Simulation summary

Compound & Theory & Remark & Binding energy per atom of the first monolayer against free atoms (positive if bound) [eV] \\
\hline
pseudomorphic Pd film on Pt(100) & r²SCAN+rVV10 & this method missed its lab check on wetting & 4.64 \\